DFT results

[mTASK] MgCd₅Te₆ (space group C222), +4.5% shear, axes [010] and [001]: theoretical band gap = 2.30 eV
[DD-RSH-CAM+SOC] LaMoN3 (space group Pmc21), +1.6% uniaxial strain along [010]: theoretical band gap = 1.86 eV